{"formula": "SiO2 (amorphous, OH coverage 4.1 nm⁻²)", "case": "reaction O-H* + O-La(OH)2* → (O)2La(OH)* + H2O (condensation; following O-H* + LaCp3 → O-La(C5H5)2* + CpH and then O-La(C5H5)2* + H2O → O-La(C5H5)(OH)* + CpH and then O-La(C5H5)(OH)* + H2O → O-La(OH)2* + CpH; the grafted La is bonded to two O and three OH of the surface), slab area 1.45 nm² per cell", "xc": "r²SCAN+rVV10", "remark": "one patch of a glass that a learned potential made; other bonds change too", "zero-point correction to the activation barrier (from the start of the path) [eV]": -0.08}
{"formula": "β-Si3N4(0001) with 6.0 Si-H and 6.0 NH per nm²", "case": "etch step (*N)2(*NH)SiH + HCl(g) → (*N)(*NH)SiHCl + *NH (HCl breaking the Si-N back bond (to *N)), 1.50 nm² cell", "xc": "r²SCAN+rVV10", "ZPE(TS) − ZPE(adsorbed reactant) [eV]": 0.08, "zero-point vibrational energy (ZPVE) contribution to the transition state energy relative to isolated reactants [eV]": 0.14, "ZPE correction to E_ads (before reaction) [eV]": 0.05, "ZPE correction to the reaction energy (separated reactants → product) [eV]": 0.15}